Computed values

Within CHGNet 0.3.0 (machine-learned potential), Sc3W3Sb2 (Amm2) (at 2 GPa) (remark: doubtful: it relaxed to a cell whose proportions differ from the given one's by over 8%) is found to have a mean atomic volume of 18.6 Å^3/atom.

ordered Cd0.4Hg0.4Zn0.2Se (Imm2) was studied in Stillinger-Weber (force field), where its mean atomic volume equals 26.8 Å^3/atom.

Si2GeO6 (C2) (+1.6% biaxial strain in the (001) plane) was studied in PBEsol, where its mean atomic volume equals 13.4 Å^3/atom.

Within EAM (force field), TaW2Mo (P2/m) (+1% uniaxial strain along [010]) is found to have a mean atomic volume of 16.3 Å^3/atom.

Within PBE, Ta3Ga2 (P4/mbm) (+1% biaxial strain in the (110) plane) is found to have a mean atomic volume of 17.0 Å^3/atom.

ordered Sn1.5Si0.5C (P3m1) (+2.4% biaxial strain in the (0001) plane) was studied in rVV10, where its mean atomic volume equals 20.6 Å^3/atom.

Fe5CoNi4 (P2/m) (+1% biaxial strain in the (001) plane) was studied in PBEsol, where its mean atomic volume equals 10.9 Å^3/atom.

Pt2GeSi (P4/mmm) was studied in PBE, where its mean atomic volume equals 15.9 Å^3/atom.

Si2CGe (P3m1) (-3.6% uniaxial strain along [0001]) was studied in LDA, where its mean atomic volume equals 14.3 Å^3/atom.

Within CHGNet 0.3.0 (machine-learned potential), TaW2N3 (P-6m2) (+2% uniaxial strain along [0001]) is found to have a mean atomic volume of 10.6 Å^3/atom.

Within PBE, SbNi2AlO6 (R3) (-1% biaxial strain in the (0001) plane) is found to have a mean atomic volume of 10.1 Å^3/atom.

Within PBEsol, LiDy4MnCd2 (R-3m) is found to have a mean atomic volume of 24.4 Å^3/atom.

Within PBEsol, ordered GeS0.5Te0.5 (P4/mmm) is found to have a mean atomic volume of 22.7 Å^3/atom.

Li3Co2NiO6 (C2/m) was studied in PBEsol, where its mean atomic volume equals 8.0 Å^3/atom.

Within PBEsol, Zr2PbO3 (P-6m2) (at 3 GPa) is found to have a mean atomic volume of 13.8 Å^3/atom.

TiNbCu2 (Pmm2) was studied in RPBE, where its mean atomic volume equals 15.4 Å^3/atom.